According to rev-vdW-DF2//r2SCAN+rVV10, tricarbonyl(1,3-cyclohexadiene)ruthenium adsorbed on a full inhibitor layer of butanal (bound by butanal → C4H8O*; 0.9 per nm²) on amorphous Si3N4 surface with 4.3 NH2 nm⁻² and 4.3 NH nm⁻² (1.16 nm² cell) (remark: not checked against measurements; one patch of a glass that a learned potential made; the slab has a lower form) has a molecular adsorption energy (negative if bound) of -0.70 eV.
At the r2SCAN+rVV10 level, RuO4 adsorbed on a full inhibitor layer of HCOOH (bound by HCOOH → CHO2* + ½ H2; 6.7 per nm²), less one molecule per cell, on bare Cu(111) (1.48 nm² cell) (remark: not checked against measurements) shows a molecular adsorption energy (negative if bound) of -2.51 eV.
At the optB88-vdW//r2SCAN+rVV10 level, dichlorobis(cyclopentadienyl)hafnium adsorbed on bare Pt(111) (1.07 nm² cell) (remark: not checked against measurements; a lower, reacted state exists; its electronic state is in doubt) shows a molecular adsorption energy (negative if bound) of -1.32 eV.
According to ωB97M-V//r2SCAN+rVV10, bis(ethylcyclopentadienyl)ruthenium adsorbed on a full inhibitor layer of (dimethylamino)trimethylsilane (bound by SiMe3(NMe2) + H* → SiC3H9* + C2H7N; 2.5 per nm²), less one molecule per cell, on a-HfO2 (6.7 OH/nm²) (1.19 nm² cell) (remark: not checked against measurements; one patch of a glass that a learned potential made) has a molecular adsorption energy (negative if bound) of -1.22 eV.
At the rev-vdW-DF2//r2SCAN+rVV10 level, bis(ethylcyclopentadienyl)ruthenium adsorbed on a full inhibitor layer of aniline (bound by aniline → C6H6N* + ½ H2; 1.9 per nm²), less one molecule per cell, on clean (0001) surface of ruthenium (1.57 nm² cell) (remark: not checked against measurements) shows a molecular adsorption energy (negative if bound) of -1.62 eV.
According to r2SCAN+rVV10, tetrakis(dimethylamido)zirconium adsorbed on a full inhibitor layer of acetic acid (bound by AcOH + OH* → C2H3O2* + H2O; 3.4 per nm²) on a-SiO2 (4.1 OH/nm²) (1.45 nm² cell) (remark: not checked against measurements; one patch of a glass that a learned potential made; the slab has a lower form) has a molecular adsorption energy (negative if bound) of -1.09 eV.
At the HSE06-D3(BJ)//r2SCAN+rVV10 level, MoO2Cl2 adsorbed on a full inhibitor layer of hexanethiol (bound by HexSH + OH* → C6H13S* + H2O; 4.5 per nm²), less one molecule per cell, on a-Al2O3 (7.2 OH/nm²) (1.11 nm² cell) (remark: not checked against measurements; includes a rearrangement of the surface; one patch of a glass that a learned potential made; the slab has a lower form) shows a molecular adsorption energy (negative if bound) of -0.66 eV.
At the optB88-vdW//r2SCAN+rVV10 level, Ge2H6 adsorbed on Si(100)-(2×1):Cl with one Cl per dimer atom (1.18 nm² cell) (remark: not checked against measurements) shows a molecular adsorption energy (negative if bound) of -0.34 eV.
At the rev-vdW-DF2//r2SCAN+rVV10 level, ethanol adsorbed on a-TiO2 (4.1 OH/nm²) (1.46 nm² cell) (remark: not checked against measurements; one patch of a glass that a learned potential made) shows a molecular adsorption energy (negative if bound) of -1.07 eV.
At the RPBE//r2SCAN+rVV10 level, pyridine adsorbed on bare TiN(100) surface (1.16 nm² cell) (remark: not checked against measurements) shows a molecular adsorption energy (negative if bound) of 0.49 eV.
At the r2SCAN+rVV10 level, bis(tert-butylimido)bis(dimethylamido)molybdenum adsorbed on a full inhibitor layer of bis(dimethylamino)dimethylsilane (bound by SiMe2(NMe2)2 → SiC4H12N* + C2H6N*; 1.3 per nm²), less one molecule per cell, on clean (110) surface of tungsten (1.48 nm² cell) (remark: not checked against measurements) shows a molecular adsorption energy (negative if bound) of -1.12 eV.
At the rev-vdW-DF2//r2SCAN+rVV10 level, H2 adsorbed on Mo(110) + (2×1)-O(3-fold hollow) at θ = 1/2 (1.12 nm² cell) (remark: not checked against measurements) shows a molecular adsorption energy (negative if bound) of -0.03 eV.
At the ωB97M-V//r2SCAN+rVV10 level, H2O adsorbed on a full inhibitor layer of bis(dimethylamino)dimethylsilane (bound by SiMe2(NMe2)2 + H* → SiC4H12N* + C2H7N; 3.1 per nm²) on a-Ta2O5 (4.7 OH/nm²) (1.27 nm² cell) (remark: r2SCAN+rVV10 missed its lab check on layers' densities and losses; one patch of a glass that a learned potential made; the slab has a lower form) shows a molecular adsorption energy (negative if bound) of -0.78 eV.
At the ωB97M-V//r2SCAN+rVV10 level, HfCl4 adsorbed on amorphous Si2N2O with 1.7 NH2, 3.4 OH and 3.4 NH per nm² (1.18 nm² cell) (remark: not checked against measurements; includes a surface proton's move; one patch of a glass that a learned potential made; the slab has a lower form) shows a molecular adsorption energy (negative if bound) of -1.93 eV.
According to HSE06-D3(BJ)//r2SCAN+rVV10, tetrakis(dimethylamido)hafnium adsorbed on a full inhibitor layer of butanethiol (bound by BuSH + OH* → C4H9S* + H2O; 4.1 per nm²), less one molecule per cell, on amorphous MoO3 with 4.1 OH per nm² (a model of molybdenum's native oxide) (1.46 nm² cell) (remark: not checked against measurements; one patch of a glass that a learned potential made) has a molecular adsorption energy (negative if bound) of -0.78 eV.
At the rev-vdW-DF2//r2SCAN+rVV10 level, MoO2Cl2 adsorbed on a full inhibitor layer of acetic acid (bound by AcOH + OH* → C2H3O2* + H2O; 3.4 per nm²), less one molecule per cell, on amorphous WO3 with an OH density of 4.1 nm⁻², as a model of native W oxide (1.46 nm² cell) (remark: not checked against measurements; one patch of a glass that a learned potential made) shows a molecular adsorption energy (negative if bound) of -0.65 eV.